At the DD-PBE0 level, interstitial H in amorphous In-Ga-Zn oxide (In:Ga:Zn = 3:1:2) (168-atom sample no. 2, Fermi level at the conduction band minimum, against ½H2) (remark: a learned potential made the glass; not checked against measurements; includes a lasting rearrangement of the glass) shows a formation energy E_f at the most favorable site for OH with two neighboring trapped electrons at charge -1 of -0.11 eV.
At the DD-PBE0 level, H interstitial in amorphous In-Ga-Zn-O (In:Ga:Zn = 2:1:1) (171-atom sample no. 8, Fermi level at the conduction band minimum, against ½H2) (remark: a learned potential made the glass; not checked against measurements; includes a lasting rearrangement of the glass) shows a formation energy E_f at the most favorable site for OH with two neighboring trapped electrons at charge -1 of -0.47 eV.